harmonic transition-state theory on r2SCAN+rVV10//rev-vdW-DF2 predicts that Al(CH3)3(a) + MoF6(a) → Al(CH3)3F(a) + MoF5(a) on a Mo(321) surface (remark: the same calculation in rev-vdW-DF2 missed its lab check on barriers; a bond is so stretched that an adsorbate may be little more than its pieces; only an estimate, as no saddle converged; a reactant or product has no intact minimum) has a log10 of the site-normalized backward rate constant in s⁻¹ at unit coverages, 300 °C of -0.9.
DD-PBE0 on HSE06 geometries gives V(O) in rutile germanium dioxide (charge +1, spin 1/2, about C2v symmetry, nucleus: Ge with 5 O at 1.82 to 1.90 Å, with the most spin, mean of 2 alike) (remark: this charge is never the stable one; the isotropic part lacks core polarization) an isotropic hyperfine coupling A_iso of the ⁷³Ge nucleus of -185 MHz and a uniaxial part (A∥ − A_iso)/2 of the Ge-73 hyperfine tensor of -6.50 MHz.